At the r2SCAN + T-matrix and Boltzmann transport level, a Ge_C center in diamond (carbon) (neutral point defects, number density 1·10²⁰ cm⁻³) (remark: this method missed its lab check) shows a mean defect-induced phonon scattering rate at 4 THz of 1.7 ns⁻¹, a mean defect-induced phonon scattering rate at 6 THz of 18 ns⁻¹, a mean defect-induced phonon scattering rate at 8 THz of 320 ns⁻¹, a mean defect-induced phonon scattering rate at 12 THz of 120 ns⁻¹, a mean defect-induced phonon scattering rate at 16 THz of 93 ns⁻¹ and a mean defect-induced phonon scattering rate at 24 THz of 94 ns⁻¹.